Calculations on the (110) surface of NbIBr3 (space group Immm) with r²SCAN+rVV10 yield a surface energy of 0.27 J/m2.
With r²SCAN+rVV10, we obtain for the (101) surface of SrCaSi (space group Pnma) a surface energy of 0.85 J/m2.
With r²SCAN+rVV10, we obtain for the (100) face of ordered inverse spinel dizinc stannate (space group #91) a surface energy of 1.40 J/m2.
Calculations on the (010) face of Br3 Fe1 Tl1 (space group #62) with r²SCAN+rVV10 yield a surface energy of 0.32 J/m2.